## Li2TaNbO6 (space group C2), +1% biaxial strain in the (100) plane
SCAN results
remark: doubtful
directionally averaged hole effective mass (harmonic mean): 1.491 m_e

## trigonal Al2AsSb (space group P3m1, #156), (0001) biaxial strain, ε = -3%
PET-OMat-S (machine-learned potential) results
remark: without LO-TO splitting
highest-frequency Γ mode without LO–TO splitting: 355 cm^-1

## TiNiSi2 (space group Pmn21)
AM05 results
density of electronic states g(E) within roughly 0.2 eV on either side of the Fermi level: 0.348 states/eV per atom

## rhombohedral PbHgSSe (space group R3m, #160)
GGA-PBE results
effective mass of electrons: 0.21 m_e